Calculations on cyclo[CH2CH2CH2CHCH](ads) → cyclo[CH2CH2CHCHCH](ads) + H(ads) on Si-terminated HfSi(210) (axis convention b < c < a) with harmonic transition-state theory on optB88-vdW//rev-vdW-DF2 (remark: the same calculation in rev-vdW-DF2 missed its lab check on barriers) yield a log₁₀ of the forward rate constant k_f (s⁻¹) at 200 °C of 3.5, a log₁₀ of the forward rate constant k_f (s⁻¹) at 300 °C of 5.0, a log₁₀ of the forward rate constant k_f (s⁻¹) at 400 °C of 6.0, a log10 of the reverse rate coefficient in s⁻¹ per surface site at 300 °C, for unit coverages of the reacting species of 9.3 and a log10 of the fraction of gas-phase collisions with the surface that lead to reaction at 300 °C of -3.5.
Calculations on the gas-phase dissociation ScCp2H → ScCpH + Cp with r²SCAN-D4//ωB97X-D3(BJ) (remark: not checked against measurements) yield a bond dissociation energy (BDE) at 0 K of 4.38 eV.
With RPBE//rev-vdW-DF2, we obtain for CCHCC(O)CH2CH2CC* dissociation into CCCH2CH2CO* and CCHC* on Ir(100) (remark: not checked against measurements) a ΔE of reaction with adsorbates at infinite separation of 0.29 eV.
Calculations on the ligand transfer F* + SiCl4 → Cl* + SiFCl3, which hands Cl to a top Al atom (originally bonded to 5 F; already with 1 Cl in place of as many F) on (01-12) surface of α-AlF3 at its pentacoordinate site (1.92 nm² cell) with RPBE//r²SCAN+rVV10 (remark: not checked against measurements; other bonds change too; the ligand ends on another atom) yield an E(separated products) − E(most strongly bound state found) of -0.03 eV.